Calculated properties

* rhombohedral intermetallic MgGa5 [R32, no. 155], Ca-for-Mg substitution, 25% Ca: HSE06 (remark: doubtful) mean density of states in a window of roughly ±0.4 eV centred on EF 0.326 states/eV per atom
* CaCr2HfO6 [R3], neutral Ca vacancy, 40-atom cell: r2SCAN calculated width of the largest electronic gap close to EF 1.949 eV, calculated energy of the lowest unoccupied state relative to the highest occupied state 0.000 eV
* monoclinic TiS2I2 [C2/m, no. 12], atomically thin sheet, 1 layer: HSE06+D3 ionization energy 6.39 eV
* HfPtGe [P31m], neutral Ge vacancy (next to 3 Hf and 6 Pt), 27-atom cell: PBEsol mean density of states in a window of roughly ±0.4 eV centred on EF 0.452 states/eV per atom
* orthorhombic Mg3S2Se (010) surface [Immm, no. 71], 10.6 Å film: PBEsol E_vac − E_CBM 2.93 eV
* NaZnSeH [R-3m], neutral Se vacancy, 32-atom cell, from the pure elements: vdW-DF (remark: doubtful: it includes the strain energy of another functional's geometry) formation energy E_f 3.12 eV
* Sr2AgZn4Ga3 [C222], Pb substituting for Ga (5-fold site), 1 in 9: HSE12 mean density of states in a window of roughly ±0.4 eV centred on EF 0.332 states/eV per atom
* ScGaAl, (001) film, about 8 Å thick (on the ordered crystal's own axes), with Ge for the outermost Ga: PBEsol (remark: doubtful) mean density of states in a window of roughly ±0.2 eV centred on EF 0.674 states/eV per atom
* orthorhombic yttrium tantalum nitride (YTaN2) [Pnma, no. 62], Bi-for-Y substitution, 1 in 8: r2SCAN+D3(BJ) substitution energy 6.81 eV
* monoclinic intermetallic SrCu12 [C2/m, no. 12], neutral vacant Cu site (12-fold site), 26-atom cell: HSE06 mean density of states in a window of roughly ±0.4 eV centred on EF 0.257 states/eV per atom
* Hf2TiPd4As4 [Pm], Si substituting for As (next to 2 Hf, 4 Pd and 1 Ti), 1 in 16: PBEsol calculated energy of the lowest unoccupied state relative to the highest occupied state 0.000 eV
* V2MoNi [P4/mmm]: PBEsol mean density of states in a window of roughly ±0.4 eV centred on EF 1.206 states/eV per atom
* Au8Ga3Sn2 [C2/m]: r2SCAN unit-cell parameter a 13.85 Å, unit-cell edge length b 7.840 Å, c-axis length 5.051 Å, density 12.51 g cm⁻³, nearest-neighbor distance averaged over all atoms 2.619 Å, β (conventional cell) 101.8 deg
* orthorhombic Cd2MgSSe2 [Cmc2_1, no. 36]: PBEsol E_f -0.83 eV/atom
* tetragonal ruthenium iridium oxide (RuIrO4) [I4_1md, no. 109], (110) facet, 11.2 Å film: r2SCAN surface energy σ 2.14 J m-2
* rhombohedral V2Ti2C3N (11-20) surface [R-3m, no. 166], 7.4 Å film: r2SCAN surface energy σ 3.32 J m-2
* triclinic intermetallic Pd4Au2Ag [P1, no. 1], neutral vacant Au site (next to 3 Ag, 1 Au and 8 Pd), 28-atom cell, from the pure elements: MACE-MPA-0 (machine-learned potential) formation energy E_f 1.43 eV
* monoclinic Sb6SeTe8 [C2/m, no. 12]: rev-vdW-DF2 (remark: doubtful: it includes the strain energy of another functional's geometry) E_f -0.11 eV/atom
* monoclinic GaAlCa2As2O2 [Cm, no. 8]: HSE06 mean nearest-neighbour distance of Al 1.748 Å, mean nearest-neighbour distance of Ga 1.869 Å
* trigonal intermetallic CoCuIn3 [P3m1, no. 156]: SevenNet-0 (machine-learned potential) V/N 18.6 Å^3/atom
* MgSbSe3 [R-3]: PET-OMAD-S+D3(BJ) (machine-learned potential) V/N 24.0 Å^3/atom
* tetragonal intermetallic SrLa3Au4 [P4/mmm, no. 123], neutral vacant La site (site 3 of 3), 32-atom cell: r2SCAN mean density of states in a window of roughly ±0.4 eV centred on EF 0.759 states/eV per atom
* Sr2CaRuO6 [Fm-3m]: r2SCAN+D3(BJ) (remark: not the ground state) magnetic moment 0.20 μ_B/atom
* KTlCu2Cl4 [I222], (010) surface, 11.0 Å film: r2SCAN calculated E_gap 3.03 eV